[r²SCAN+D3(BJ)] aluminium niobate (AlNbO4) in Pbcn, (010)-oriented surface, t_film = 16.9 Å (remark: doubtful: it includes the strain energy of another functional's geometry): surface energy = 1.49 J/m²
[PET-OMat-S (machine-learned potential)] Pt6Si2Ge in P-6: volume = 15.2 Å³ per atom
[r²SCAN+rVV10] boron nitride (BN) in P-6m2: mean electron mass = 0.77 electron masses
[DFT-PBE] AgInSn in Amm2, (010) surface, 8.7 Å film: work function = 4.15 eV
[PET-OMAD-S (machine-learned potential)] ordered Sn0.1Ge0.6Si0.3 in R3m, bismuth at the germanium position (Bi_{Ge}) (site 3 of 6), 1 of 18 replaced: substitution energy = 1.11 eV
[DFT-r2SCAN] ordered Hf0.5Ti0.5O2 in P21, neutral titanium vacancy (V_{Ti}), relative to the pure elements, supercell of 24 atoms (remark: doubtful: it includes the strain energy of another functional's geometry): defect formation energy = 15.58 eV
[PBEsol+U] ordered Zn0.5Cd0.5CuF4 in I422: hole mass (harmonic mean over directions) = 1.624 m_e, largest spin moment on one atom = 0.763 μB
[DFT-PBE] Al3BN4 in Cmc21, Fe substituting for Al (site 2 of 2), 1 in 18 (remark: doubtful): theoretical widest gap near the Fermi level = 1.000 eV
[DFT-PBE] ordered PbS0.25Se0.5Te0.25, two-dimensional structure: energy of formation = -0.43 eV per atom
[DFT-PBE] Ni2CoSi6 in P-3m1: lattice constant a = 3.804 Å, lattice constant c = 9.408 Å, density = 4.857 g/cm³, mean distance to the nearest neighbour = 2.314 Å, shortest distance between two atoms = 2.288 Å
[DFT (LDA)] GaCuBr4 in C2/m: theoretical band gap = 0.30 eV
[rVV10] rucklidgeite (Bi2PbTe4): hole mass (harmonic mean over directions) = 0.112 m_e